Computed values

compound, space group, theory, net moment [μB per atom]
Bi2CsK4, R-3m, r²SCAN+rVV10, 0.0
AlBr3Cl4Te, P63mc, r²SCAN+D4, 0.0
KBH4, P42/nmc, r²SCAN+rVV10, 0.0
Br6Cs2GeSn, R3m, r²SCAN+rVV10, 0.0
RbReO4, I41/a, r2SCAN meta-GGA, 0.0
alpha-strontium phosphate, R-3m, r2SCAN meta-GGA, 0.0
CaIn4Sn3, P4/mmm, DFT (PBE), 0.0
cubic perovskite cesium calcium chloride, Pm-3m, r2SCAN meta-GGA, 0.0
LiAgI2, P4/mmm, r2SCAN meta-GGA, 0.0
Rb2BeTiO4, Cm, r²SCAN+rVV10, 0.0
BaGaH5, Pmn21, r2SCAN meta-GGA, 0.0
AlSI, Pca21, r²SCAN+rVV10, 0.0
Al2GaLi3O6, P43212, r2SCAN meta-GGA, 0.0
rhombohedral copper(I) iodide, R-3m, optB86b-vdW, 0.0
AlNaO8Si3, Pc, r2SCAN meta-GGA, 0.0
Bi2Br3Cl3, P-31m, r²SCAN+rVV10, 0.0